Simulation summary

Task: estimate the PET-OMat-S+D3(BJ) (machine-learned potential) result for potassium calcium bromide (KCaBr₃) (No. 148).
Answer: E_form -2.21 eV/atom

Task: estimate the GAM result for a neutral Ta vacancy in a sheet of Ta2MoS5Se (36-atom cell, from the pure elements) (remark: doubtful: it includes the strain energy of another functional's geometry).
Answer: formation energy E_f 5.11 eV

Q: What does r²SCAN give for InZrF5 (Cm) (remark: doubtful)?
A: The directionally averaged hole effective mass (harmonic mean) is 1.439 m_e.

Q: What does r²SCAN give for a neutral Ti antisite on the vanadium site (site 2 of 2) in O₆TaTiV₂ (No. 146) (periodic cell with 40 atoms) (remark: doubtful)?
A: The electronic density of states near the Fermi level (within about 0.4 eV) is 0.305 states/eV per atom, the electron spin polarization in an energy window around E_F is -36.52 %, the total magnetization of the cell is 15 Bohr magnetons and the highest spin moment of any atom is 2.164 Bohr magnetons.

Q: What does r²SCAN give for Ge₂HfNi₃ (No. 194)?
A: The V/N is 13.3 Å³ per atom.

Q: What does HSE06 give for a neutral Ag antisite on the Al site in Ag₅AlAu₂ (No. 55) (relative to the pure elements, supercell of 32 atoms) (remark: doubtful: it includes the strain energy of another functional's geometry)?
A: The formation energy E_f is 0.46 eV.

Task: estimate the PET-OMat-S+D3(BJ) (machine-learned potential) result for a neutral missing Cd atom (site 5 of 5) in Cd₅S₆Zn (No. 6) (relative to the pure elements, supercell of 24 atoms).
Answer: formation energy E_f 3.99 eV

Q: What does LDA give for a Sn dopant on a Bi site in BiGeSe₂Y₄ (No. 10) (site fraction 1/4)?
A: The electronic density of states near the Fermi level (within about 0.4 eV) is 0.262 states/eV per atom.

Q: What does HSE06 give for the PbSr₂ (001) surface (No. 62) (5.0 Å thick film) (remark: doubtful: the run may have ended in a false, metastable or unconverged electronic or spin state)?
A: The computed band-gap energy is 0.25 eV.

Q: What does AM05 give for Li3CuAgO4 (Cm)?
A: The E_form is -1.16 eV/atom.

Q: What does SCAN+rVV10 give for a Sb dopant on a N site (site 1 of 3) in CN₅Nb₄Ta₂ (No. 187) (site fraction 1/20) (remark: doubtful: it includes the strain energy of another functional's geometry)?
A: The energy of substitution is 9.81 eV.

Q: What does HSE03 give for N₄NbTi₄ (No. 87)?
A: The computed band-gap energy is 0.00 eV.

Task: estimate the PBEsol result for a neutral Si antisite on the Co site (6-fold site) in Co₇Ge₃Si₃Zr₄ (No. 160) (periodic cell with 34 atoms).
Answer: electronic density of states near the Fermi level (within about 0.4 eV) 0.630 states/eV per atom

Q: What does r2SCAN+D3(BJ)-ATM+SOC give for the PdSbSr (112̄0) surface (No. 187) (11.3 Å thick film)?
A: The electronic density of states near the Fermi level (within about 0.2 eV) is 0.583 states/eV per atom.

Task: estimate the r²SCAN result for a neutral missing Ca atom (site 2 of 2) in Au₂Ca₂PSb (No. 156) (relative to the pure elements, supercell of 24 atoms) (remark: doubtful).
Answer: formation energy E_f 3.07 eV

Task: estimate the r²SCAN result for Cu₁₀InSnZn₈ (No. 139).
Answer: V/N 13.4 Å³ per atom